First-principles data

Calculations on the reaction H2* → 2 H* on Ni/Si-terminated NiSi(111) precovered with 1.9 (EtCp) per nm² (1.54 nm² cell) with r2SCAN+rVV10//rev-vdW-DF2 (remark: not checked against measurements) yield a reaction energy for separately adsorbed reactants and products of -1.38 eV.

Calculations on the elementary reaction SiH₄* → SiH₃* + H* on Si-terminated WSi₂(112) (tetragonal phase) at a preadsorbed Si coverage of 14.5 nm⁻² (1.24 nm² cell) with RPBE//rev-vdW-DF2 (remark: not checked against measurements; the surface itself rearranges; the layer rearranges into a lower form than its reference; an adsorbed state may be short-lived; the search may have missed a lower arrangement of the layer) yield a reaction energy for separately adsorbed reactants and products of -1.24 eV.

Calculations on Ir–F bond scission in IrF* to give Ir* and F* on N-modified Ir(111) (3.9 N adatoms per nm²) (1.03 nm² cell) with optB88-vdW//rev-vdW-DF2 (remark: this method puts whole depositions too far uphill) yield a reaction energy for separately adsorbed reactants and products of 1.00 eV.

Calculations on N₂H₄* → NH₂NH* + H* on Mo(110) precovered with 3.6 PF₃/nm² (1.12 nm² cell) with RPBE//rev-vdW-DF2 (remark: not checked against measurements) yield a reaction energy for separately adsorbed reactants and products of -1.06 eV.

Calculations on the reaction Ni(tmeda)Cl* → Ni(tmeda)* + Cl* on Al-terminated Ni2Al3(10-11) (tmeda: tetramethylethylenediamine) with optB88-vdW//rev-vdW-DF2 (remark: this method puts whole depositions too far uphill) yield a reaction energy for separately adsorbed reactants and products of 0.13 eV.

With optB88-vdW//rev-vdW-DF2, we obtain for HCOOH* → HCOO* + H* on Ru(101̄5) precovered with 5.9 C₂H₅/nm² (1.35 nm² cell) (remark: not checked against measurements; the layer rearranges into a higher form than its reference, and a lower one may exist; the layer rearranges into a lower form than its reference; the layer has a lower arrangement that the search missed; the search may have missed a lower arrangement of the layer) a reaction energy for separately adsorbed reactants and products of -1.07 eV.

Calculations on the reaction HCOOH* → CHOH* + O* on Pt(111) with rev-vdW-DF2 (remark: not checked against measurements) yield a reaction energy for separately adsorbed reactants and products of 0.72 eV.

With rev-vdW-DF2, we obtain for the reaction Al(acac)I2* → AlI2* + acac* on Al/Cu-terminated η2-CuAl(001) (axes b < c < a) (acac: acetylacetonate) (remark: this method puts whole depositions too far uphill) a reaction energy for separately adsorbed reactants and products of 0.49 eV.